First-principles data

intermetallic ZrPt2Zn (P4/mmm, #123) was studied in LDA, where its theoretical band-gap energy equals 0.00 eV.